Simulation summary

MACE-MPA-0 (machine-learned potential) gives KLiNb2O6 (R3m) a V/N of 13.4 Å3/atom.